Computed values

r²SCAN gives the rhombohedral Nd2Mn4Ir13(11-20) surface (R3m, rhombohedral) a γ_surf of 2.08 J m⁻².
r²SCAN gives orthorhombic Ca3Pd4As4 (Immm, orthorhombic) a bulk modulus B_0 of 86 GPa.